Formula & Space group & Theory & Remark & Energy of mixing from Pb2ZrSnO6 and Pb2ZrHfO6 in the P4mm structure [meV/atom] \\
\hline
Pb4Zr2HfSnO12 & I4mm & HSE06 & doubtful: it includes the strain energy of another functional's geometry & -3.671 \\